First-principles data

With HSE06, we obtain for MnAg<sub>3</sub>S<sub>4</sub> (100) in I-42m, tetragonal (14.0 Å thick film) a calculated band gap E<sub>g</sub> of 0.00 eV.
Calculations on a freestanding sheet of SbSe<sub>2</sub> in P-3m1, trigonal (1 monolayer) with r²SCAN+rVV10 yield a work function of 5.41 eV.
With LAK, we obtain for Mg4SeO3 in Pm-3m a V/N of 12.6 Å³ per atom.
With r²SCAN+D3(BJ), we obtain for a freestanding sheet of HfZrS<sub>3</sub>Se in C2/m, monoclinic (5 ML) a m<sub>e</sub>* of 0.42 m₀.
Calculations on Sb<sub>2</sub>AsTeSe in C2/m, monoclinic with HSE06+D3(BJ) (remark: doubtful: it includes the strain energy of another functional's geometry) yield a heat of formation of -0.09 eV atom⁻¹.
With HSE06, we obtain for Rb<sub>2</sub>Au<sub>2</sub>SeTe in Amm2, orthorhombic (remark: doubtful: the cells may differ in a second way, such as a distortion that only some of them made, so their differences needn't come from the stated change) a calculated minimum direct band gap of 2.783 eV.
Calculations on Rh<sub>6</sub>CoCuGa<sub>8</sub> in I4/mmm, tetragonal with r2SCAN yield a V/N of 13.3 Å³ per atom.
With r2SCAN, we obtain for YSnSbO<sub>6</sub> in P-31m, trigonal a m<sub>e</sub>* of 0.49 m₀.
Calculations on substitutional Tl on the Ge site (Tl<sub>Ge</sub>) in TiRuFeGe in F-43m, cubic (1 in every 8 substituted) with HSE06 (remark: doubtful: it includes the strain energy of another functional's geometry) yield an energy of substitution of 3.50 eV.
Calculations on Pu<sub>2</sub>Pt<sub>2</sub>In in P4/mbm, tetragonal with r²SCAN+SOC (remark: not the ground state) yield a total magnetic moment per atom of 1.96 μ_B/atom.
With HSE06, we obtain for MgAl<sub>2</sub>O<sub>4</sub> spinel a calculated maximum gap around the Fermi energy of 7.183 eV and a calculated energy gap between occupied and unoccupied states of 7.183 eV.
With LDA, we obtain for substitutional In on the Sn site (In<sub>Sn</sub>) in HfTaSn<sub>2</sub>S<sub>8</sub> in C2/m, monoclinic (1 in every 4 substituted) a DOS within ~0.4 eV of E<sub>F</sub> of 0.318 states/eV per atom.
With r²SCAN-L, we obtain for a freestanding sheet of Hf<sub>2</sub>S<sub>3</sub>Te in C2/m, monoclinic (1 monolayer) a calculated band gap E<sub>g</sub> of 0.28 eV.
With r2SCAN, we obtain for the (11-20) surface of Cr4AlGeC2 in P-6m2 (4.3 Å film) a total magnetic moment per atom of 1.24 μ_B/atom.
With r²SCAN+D3(BJ), we obtain for Pb substituting for Sb (site 4 of 4) in Sb4Te3 in C2/m (1 in 24) (remark: doubtful) a lattice parameter a of 7.446 angstrom, a lattice parameter c of 28.39 angstrom and a relative change in mean atomic volume of 0.453 %.
Calculations on Ir<sub>4</sub>Rh<sub>5</sub>Ni in P4/mmm, tetragonal with r2SCAN yield a V/N of 13.6 Å³ per atom.